| formula | system | functional | remark | ¹⁷O quadrupolar coupling constant C_Q [MHz] |
|---|---|---|---|---|
| a-InGaZnO (In:Ga:Zn = 1:3:2) | O atom (bonded to 1 In and 3 Zn at 2.02 to 2.10 Å), no defects, quench #4 | LAK on r2SCAN geometries | such values missed their lab check; a learned potential made the glass | -1.82 |